Simulation summary

DFT-HSE06 predicts that Rh(NO₃)₃ (R3̄c) (wavelength: 589) has a n(589 nm, HSE06) of 1.72 and a Δn at 589 nm (HSE06 bands) of 0.252.

DFT-HSE06 predicts that α-niobium oxyphosphate (wavelength: 589) has a n(589 nm, HSE06) of 1.93 and a Δn at 589 nm (HSE06 bands) of 0.107.

DFT-HSE06 predicts that zinc pyrovanadate (P1̄) (wavelength: 589) has a n(589 nm, HSE06) of 2.14 and a Δn at 589 nm (HSE06 bands) of 0.138.